rhombohedral MnSbO₃ [R3m], ε_biax = -2% in the (0001) plane
functional: DFT-PBEsol
lattice constant a: 5.434 Å
lattice constant c: 7.148 Å
density: 6.124 g/cm³
mean distance to the nearest neighbour: 1.956 Å
shortest distance from Sb to its first shell of neighbours: 2.080 Å
longest distance from Sb to its first shell of neighbours: 2.080 Å

monoclinic Sn₄Cu₃Au [C2/m], ε_biax = +1.6% in the (001) plane
functional: DFT-PBEsol
lattice constant a: 12.69 Å
lattice constant b: 4.260 Å
lattice constant c: 7.184 Å
density: 9.088 g/cm³
mean distance to the nearest neighbour: 2.611 Å
shortest distance from Cu to its first shell of neighbours: 2.514 Å

trigonal ZnMgO₂ [P3m1], P3m1 ordered phase, 50% dissimilar pairs
functional: DFT-PBE
lattice constant a: 3.297 Å
lattice constant c: 15.60 Å
density: 4.127 g/cm³
mean distance to the nearest neighbour: 1.994 Å

orthorhombic Co₂Ag₂Ge₂O₇ [Ama2]
functional: PBE+U
lattice constant a: 14.43 Å
lattice constant b: 9.722 Å
lattice constant c: 5.252 Å

monoclinic Pt₃MnO₈ [C2/m], ε_biax = -1.5% in the (001) plane
functional: DFT-PBE
lattice constant a: 8.815 Å
lattice constant b: 6.134 Å
lattice constant c: 4.688 Å
density: 10.06 g/cm³
mean distance to the nearest neighbour: 1.954 Å
shortest distance from Pt to its first shell of neighbours: 2.003 Å

monoclinic Pt₃Ta₅Si₈ [Pm], ε_biax = +0.75% in the (001) plane
functional: DFT-r2SCAN
lattice constant a: 6.649 Å
lattice constant b: 3.561 Å
lattice constant c: 10.29 Å
density: 11.72 g/cm³
mean distance to the nearest neighbour: 2.481 Å
shortest distance from Si to its first shell of neighbours: 2.350 Å

tetragonal Ga₆Na₃K [I4mm]
functional: DFT-r2SCAN
lattice constant a: 5.960 Å
lattice constant c: 13.65 Å
density: 3.607 g/cm³
mean distance to the nearest neighbour: 2.779 Å
shortest distance from Na to its first shell of neighbours: 3.103 Å
longest distance from Na to its first shell of neighbours: 3.713 Å

Ba4TiSn3O12 [Im-3m]
functional: DFT-PBE
lattice constant a: 8.300 Å
density: 6.653 g/cm³
mean distance to the nearest neighbour: 2.227 Å

tetragonal NiCo₂Fe [P4/mmm], ε_biax = +3.6% in the (001) plane
functional: DFT-PBEsol
lattice constant a: 2.532 Å
lattice constant c: 6.759 Å
density: 8.903 g/cm³
mean distance to the nearest neighbour: 2.456 Å
shortest distance from Fe to its first shell of neighbours: 2.474 Å
longest distance from Fe to its first shell of neighbours: 2.532 Å

rhombohedral Zn₂CdMgO₄ [R3m], ε_biax = +0.75% in the (0001) plane
functional: DFT-PBE
lattice constant a: 3.364 Å
lattice constant c: 33.13 Å
density: 5.085 g/cm³
mean distance to the nearest neighbour: 2.017 Å
shortest distance from Mg to its first shell of neighbours: 1.968 Å
longest distance from Mg to its first shell of neighbours: 2.031 Å

monoclinic SnHfCd₄O₈ [P2/m], ε_biax = +1% in the (010) plane
functional: DFT-PBE
lattice constant a: 5.667 Å
lattice constant b: 3.220 Å
lattice constant c: 10.40 Å
density: 7.659 g/cm³
mean distance to the nearest neighbour: 2.161 Å
shortest distance from Cd to its first shell of neighbours: 2.272 Å

trigonal ReMo₂S₅Se [P3m1]
functional: PBE+D3(BJ)
lattice constant a: 3.190 Å
lattice constant c: 17.95 Å
density: 6.483 g/cm³
mean distance to the nearest neighbour: 2.412 Å

orthorhombic Al₄GaInP₆ [C222], uniaxial strain ∥ [010]: +1.5%
functional: DFT-PBEsol
lattice constant a: 5.510 Å
lattice constant b: 16.79 Å
lattice constant c: 5.511 Å
density: 3.116 g/cm³
mean distance to the nearest neighbour: 2.383 Å
shortest distance from In to its first shell of neighbours: 2.517 Å

orthorhombic Mo₂WNbS₈ [Pmm2], 6 GPa
functional: PBE+D3(BJ)
lattice constant a: 3.138 Å
lattice constant b: 11.38 Å
lattice constant c: 5.440 Å
density: 6.200 g/cm³
mean distance to the nearest neighbour: 2.390 Å
shortest distance from S to its first shell of neighbours: 2.386 Å

ScLuO3 [R-3c]
functional: DFT-PBE
lattice constant a: 5.620 Å
lattice constant c: 14.49 Å
density: 6.734 g/cm³
mean distance to the nearest neighbour: 2.015 Å

cubic Ag₃V₃B [Fd3̄m]
functional: DFT-PBE
lattice constant a: 11.91 Å